HSE06 fit to orders gives cubic Cu$_{3}$Co$_{3}$Te$_{2}$O$_{12}$ in I2$_{1}$3 (transition: either) a Curie-Weiss temperature from HSE06 energy mapping of -41 K.
HSE06 fit to orders gives monoclinic BaCuB$_{2}$O$_{5}$ in C2 (transition: either) a Curie-Weiss temperature from HSE06 energy mapping of 3 K.
HSE06 fit to orders predicts that double perovskite Ba$_{2}$LuRuO$_{6}$ (transition: Néel) has a Curie-Weiss temperature from HSE06 energy mapping of -184 K.
Experiment gives CoCr2O4 (Fd-3m) a Curie-Weiss temperature of -650 K (spinel). HSE06 fit to orders predicts that spinel CoCr2O4 in Fd-3m (transition: Curie) has a Curie-Weiss temperature from HSE06 energy mapping of -288 K.